First-principles data

Tl2ClBr in R-3m, (11-20) surface, 6.8 Å film
functional: vdW-DF-C09
calculated band gap: 1.8 eV